We ran r2SCAN+rVV10 on LiF(100) on top of KBr(100) and found that its work of separation is 0.219 J m⁻², its shortest interatomic distance across the interface is 2.76 angstrom and its interface dipole is 0.0354 eV.
When LaZn5(10-10) on top of CaF2(111) is calculated with r2SCAN+rVV10 (remark: this method failed a lab check: work of separation), the work of separation is 0.523 J m⁻².
When SiGe(110) on top of Bi2O2Se(103) is calculated with r2SCAN+rVV10, the work of separation is 1.40 J m⁻², the shortest interatomic distance across the interface is 1.70 angstrom and the interface dipole is 0.834 eV.
We ran r2SCAN+rVV10 on AuSn(10-11) on top of CuAl2(110) and found that its work of separation is 1.86 J m⁻², its shortest interatomic distance across the interface is 2.45 angstrom and its V_CPD is 0.0857 eV.
We ran r2SCAN+rVV10 on P-3m1 Ge2Sb2Te5(0001) on P-1 HfZrO4(001) [baddeleyite (001)] and found that its work of separation is 0.386 J m⁻², its shortest interatomic distance across the interface is 3.00 angstrom and its interface dipole is -0.345 eV.
When Au(100) on top of KO(111), lattice match 3 is calculated with r2SCAN+rVV10 (remark: this method failed a lab check: work of separation), the work of separation is 0.577 J m⁻².
When Sc2O2S(0001) on top of CdTe(110), lattice match 3 is calculated with r2SCAN+rVV10, the work of separation is 0.215 J m⁻², the shortest interatomic distance across the interface is 2.31 angstrom and the interface dipole is -0.298 eV.
We ran r2SCAN+rVV10 on CuRhO2(10-11) on top of monoclinic Ga2O3(100), lattice match 2 and found that its work of separation is 1.45 J m⁻², its shortest interatomic distance across the interface is 1.92 angstrom and its interface dipole is 0.0851 eV.
We ran r2SCAN+rVV10 on hexagonal C(0001) on top of SnSe(010) (Cmcm), lattice match 2 (remark: this method failed a lab check: work of separation) and found that its work of separation is 0.348 J m⁻².
When the paratellurite-structured TeO2(101)–Pt(001) interface is calculated with r2SCAN+rVV10 (remark: this method failed a lab check: a work of adhesion's change between two substrates), the work of separation is 1.01 J m⁻², the work of adhesion (lesser of the work of separation and twice the metal surface energy) is 1.01 J m⁻² and the equilibrium contact angle is 127 °.
We ran r2SCAN+rVV10 on Ni(111) on AlF3(11−20) (rhombohedral trifluoride structure) (remark: this method failed a lab check: a work of adhesion's change between two substrates) and found that its work of separation is 0.300 J m⁻², its work of adhesion (lesser of the work of separation and twice the metal surface energy) is 0.302 J m⁻² and its equilibrium contact angle is 151 °.
When Fm-3m Au(100) on Pbcn AlTaO4(010) is calculated with r2SCAN+rVV10 (remark: this method failed a lab check: work of separation), the work of separation is 0.790 J m⁻².
When Ge(100) on top of Mg3NF3(100) is calculated with r2SCAN+rVV10, the work of separation is 1.40 J m⁻², the shortest interatomic distance across the interface is 2.18 angstrom and the interface dipole is 2.23 eV.
When Ti5Si3(10-10) on top of Bi4Si3O12(110) is calculated with r2SCAN+rVV10 (remark: this method failed a lab check: work of separation), the work of separation is 3.25 J m⁻².
We ran r2SCAN+rVV10 on La2O2Se(01-11) on top of Sr2TiO4(001) and found that its work of separation is 0.975 J m⁻², its shortest interatomic distance across the interface is 2.44 angstrom and its interface dipole is 1.43 eV.
When PdHg(110) on top of BiTi8O7(010) is calculated with r2SCAN+rVV10, the work of separation is 1.69 J m⁻², the shortest interatomic distance across the interface is 2.72 angstrom and the V_CPD is 1.38 eV.